TiCaO3 (space group P4mm)
functional: SevenNet-l3i5+D3(BJ) (machine-learned potential)
remark: without LO-TO splitting
highest-frequency Γ mode without LO–TO splitting: 639 cm^-1